First-principles data

Compound & System & Functional & Remark & Result \\
\hline
OH/H-terminated Ge(100)-(2×1), one OH and one H per dimer with the OH all on one side of the row, with 1.6 OH per nm² replaced by F & reaction OH(surface) + HF(g) → F(surface) + H2O(g), surface unit cell of 1.28 nm² & RPBE//r²SCAN+rVV10 & r2SCAN+rVV10 missed its lab check on metals & average reaction energy from zero to this coverage -0.32 eV; avg. reaction energy, initial coverage 0.8 nm⁻², final coverage as stated -0.31 eV \\
clean Ru(10$\bar{1}$0) surface after uptake of 4.4 F atoms/nm² & reaction HF(g) → F(surface) + 1/2 H2(g), surface unit cell of 0.92 nm² & RPBE//r²SCAN+rVV10 & r2SCAN+rVV10 missed its lab check; its electronic state is in doubt; r2SCAN+rVV10's magnetism here may be an artefact & average reaction energy from zero to this coverage -0.36 eV \\
In$_{0.5}$Ga$_{0.5}$As(110) surface carrying 2.7 adsorbed chlorine atoms per nm², with no adsorbates beforehand & reaction 1/2 Cl2(g) → Cl(surface), surface unit cell of 1.46 nm² & r²SCAN+rVV10 & this method missed its lab check on metals; a rebuilt layer, which a real surface needn't reach; the alloy is an ordered stand-in & average reaction energy from zero to this coverage -2.03 eV; avg. reaction energy, initial coverage 1.4 nm⁻², final coverage as stated -2.27 eV \\
bare 2×2-reconstructed Si(111) containing adatoms and rest atoms, following chlorine adsorption to 15.6 × 10¹⁴ cm⁻² & reaction HCl(g) → Cl(surface) + 1/2 H2(g), surface unit cell of 1.53 nm² & RPBE//r²SCAN+rVV10 & r2SCAN+rVV10 missed its lab check on metals; a rebuilt layer, which a real surface needn't reach & average reaction energy from zero to this coverage -0.68 eV \\
otherwise clean, siloxane-terminated (0001) surface of α-quartz SiO$_{2}$ at an adsorbed HCl coverage of 7.0 nm⁻² & reaction HCl(g) → HCl(surface, split or whole), surface unit cell of 1.44 nm² & RPBE//r²SCAN+rVV10 & not checked against measurements; a rebuilt layer, which a real surface needn't reach & avg. reaction energy, initial coverage 4.9 nm⁻², final coverage as stated 0.07 eV \\
tetragonal SrTiO$_{3}$(001) with a TiO$_{2}$ top layer, originally bare, after O-to-Cl substitution of 2.5 O per nm² at 2 Cl per replaced O & reaction O(surface) + 2 HCl(g) → 2 Cl(surface) + H2O(g), surface unit cell of 1.21 nm² & RPA@PBEsol//r²SCAN+rVV10 & not checked against measurements & average reaction energy from zero to this coverage -1.74 eV \\
(10$\bar{1}$0) surface of β-Si$_{3}$N$_{4}$ bearing 4.5 NH$_{2}$ and 4.5 NH per nm², after 0.8 NH$_{2}$ per nm² were replaced by Cl & reaction NH2(surface) + 1/2 Cl2(g) → Cl(surface) + 1/2 N2(g) + H2(g), surface unit cell of 1.32 nm² & r²SCAN+rVV10 & not checked against measurements & average reaction energy from zero to this coverage -0.33 eV \\
initially bare Rh(100), after adsorbing 3.5 Br per nm² & reaction HBr(g) → Br(surface) + 1/2 H2(g), 1.15 nm² cell & rev-vdW-DF2//r²SCAN+rVV10 & r2SCAN+rVV10 missed its lab check & average reaction energy from zero to this coverage -1.97 eV \\
NiSi(010) (Pnma, b < a and b < c) with 7.1 O atoms per nm² adsorbed on the clean surface & reaction H2O(g) → O(surface) + H2(g), surface unit cell of 1.13 nm² & r²SCAN+rVV10 & not checked against measurements; a rebuilt layer, which a real surface needn't reach; the starting surface has a lower form & average reaction energy from zero to this coverage -1.56 eV \\
initially bare α-Al$_{2}$O$_{3}$(1$\bar{1}$02) with 1.6 × 10¹⁴ O atoms/cm² each replaced by 2 F & reaction O(surface) + 2 HF(g) → 2 F(surface) + H2O(g), surface unit cell of 1.22 nm² & RPBE//r²SCAN+rVV10 & not checked against measurements; a rebuilt layer, which a real surface needn't reach & average reaction energy from zero to this coverage -1.85 eV; avg. reaction energy, initial coverage 0.8 nm⁻², final coverage as stated -1.90 eV \\
ZrN(100) surface carrying 14.3 adsorbed hydrogen atoms per nm², with no adsorbates beforehand & reaction H(g) → H(surface), surface unit cell of 0.84 nm² & r²SCAN+rVV10 & not checked against measurements; a rebuilt layer, which a real surface needn't reach & average reaction energy from zero to this coverage -2.47 eV \\
diamond(111), with one H on each top C atom, after adsorbing 13.7 H per nm² & reaction H(g) → H(surface), surface unit cell of 0.88 nm² & RPBE//r²SCAN+rVV10 & r2SCAN+rVV10 missed its lab check on metals; a rebuilt layer, which a real surface needn't reach & average reaction energy from zero to this coverage -2.45 eV \\